{"compound": "Mo3 S5 Se1", "space_group": "Cm, monoclinic", "method": "r2SCAN+rVV10", "DOS near EF (about ±0.2 eV) [states/eV per atom]": 0.413}
{"compound": "Au1 Ni1 Pd1 Sn2", "space_group": "P3m1, trigonal", "method": "BLYP", "DOS near EF (about ±0.2 eV) [states/eV per atom]": 0.408}
{"compound": "Au3 Ga1 La2", "space_group": "Pmm2, orthorhombic", "method": "HSE", "DOS near EF (about ±0.2 eV) [states/eV per atom]": 0.525, "polycrystalline shear modulus in the Voigt-Reuss-Hill approximation [GPa]": 26.55, "Young's modulus (Voigt–Reuss–Hill average) [GPa]": 71.41, "ν_VRH": 0.345, "vL (polycrystal) [km s⁻¹]": 3.219, "polycrystalline shear wave velocity [km s⁻¹]": 1.567}
{"compound": "Au1 Sn2", "space_group": "R-3m, rhombohedral", "method": "rSCAN", "DOS near EF (about ±0.2 eV) [states/eV per atom]": 0.482, "mean Fermi velocity ⟨vF⟩ [10⁵ m/s]": 9.849}
{"compound": "ordered Sc₂In₀.₅Al₀.₅", "space_group": "P-6m2, hexagonal", "system": "+3% shear, axes [0001] and [1-100]", "method": "LDA", "DOS near EF (about ±0.2 eV) [states/eV per atom]": 1.418}
{"compound": "Al5 As1 N2 Sb2", "space_group": "Cm, monoclinic", "method": "HSE", "DOS near EF (about ±0.2 eV) [states/eV per atom]": 0.088}
{"compound": "C4 Nb2 Ti1 W1", "space_group": "Pmm2, orthorhombic", "method": "HSE", "DOS near EF (about ±0.2 eV) [states/eV per atom]": 0.331}
{"compound": "Al2 As2 In1 N1", "space_group": "Immm, orthorhombic", "method": "r2SCAN-L", "DOS near EF (about ±0.2 eV) [states/eV per atom]": 0.271}